{"compound": "zirconium palladium selenide Zr6PdSe2", "space_group": "P-62m", "system": "at 5 GPa", "method": "DFT (r2SCAN)", "relative volume variation [%]": -3.593}
{"compound": "thallium lithium bismuth chloride TlLi2BiCl6", "space_group": "R-3", "system": "at 1 GPa", "method": "hybrid DFT (HSE06)", "relative volume variation [%]": -5.547}
{"compound": "Ge3Si2C", "space_group": "P3m1", "system": "at 8 GPa", "method": "DFT (r2SCAN)", "relative volume variation [%]": -7.068}
{"compound": "intermetallic IrRh2Pt12", "space_group": "I4/m", "system": "at 20 GPa", "method": "DFT (r2SCAN)", "relative volume variation [%]": -5.899}
{"compound": "intermetallic AgCu2Bi4", "space_group": "R-3m", "system": "at 3 GPa", "method": "DFT (r2SCAN)", "relative volume variation [%]": -4.073}
{"compound": "Pd6SbTe2", "space_group": "I4mm", "system": "at 10 GPa", "method": "DFT (r2SCAN)", "relative volume variation [%]": -7.568}
{"compound": "α-trizinc diphosphide", "space_group": "P42/nmc", "system": "at 20 GPa", "method": "DFT (r2SCAN)", "relative volume variation [%]": -16.46}
{"compound": "intermetallic Ag5Li3", "space_group": "P4/mmm", "system": "at 9 GPa", "method": "DFT (r2SCAN)", "relative volume variation [%]": -14.92}
{"compound": "C4H8I4Sn", "space_group": "P-421c", "system": "at 4.5 GPa", "method": "r2SCAN+D3(BJ)", "relative volume variation [%]": -18.45}
{"compound": "intermetallic Ti4RuFe3", "space_group": "I4/mmm", "system": "at 8 GPa", "method": "DFT (r2SCAN)", "relative volume variation [%]": -3.484}
{"compound": "C4Cl3CoO4Si", "space_group": "R3", "system": "at 1.5 GPa", "method": "HSE06+D3", "relative volume variation [%]": -11.80}
{"compound": "intermetallic Hf5AlRh4", "space_group": "P4/mmm", "system": "at 4.5 GPa", "method": "DFT (r2SCAN)", "relative volume variation [%]": -2.604}